First-principles data

rhombohedral InGe6Te8 (space group R-3, #148) by rev-vdW-DF2 → formation energy per atom -0.04 eV atom⁻¹
hexagonal GaYIn (space group P-62m, #189) by PBEsol → formation energy per atom -0.56 eV atom⁻¹
rhombohedral ZnHf2C (space group R-3m, #166) by PET-MAD-S 1.6 (machine-learned potential) → formation energy per atom -0.69 eV atom⁻¹
monoclinic PtTaS2Se2 (space group Cm, #8), 2D slab, 1L by r2SCAN+D3(BJ) → formation energy per atom -0.62 eV atom⁻¹